r²SCAN gives the 3C polytype of SiC (F-43m) with aluminum substituting for 3.12% of the carbon at a dopant density of 1.5×10²¹ cm⁻³ (periodic array of neutral dopants, at the undoped r2SCAN lattice, no spin-orbit coupling) (remark: not checked against measurements; the valence band edge is ill-defined) a theoretical mean energy of the second-lowest minority-spin impurity band in the gap (above the valence band edge) of 1.31 eV, a theoretical bottom of the second-lowest minority-spin impurity band in the gap (above the valence band edge) of 1.21 eV, a theoretical top of the second-lowest minority-spin impurity band in the gap (above the valence band edge) of 1.49 eV, a filling of the second-lowest minority-spin impurity band in the gap of 52 %, a share on Al of the second-lowest minority-spin impurity band in the gap of 20 % and a site-projected weight on the neighbors of Al (second in-gap impurity band from the bottom, minority spin) of 30 %.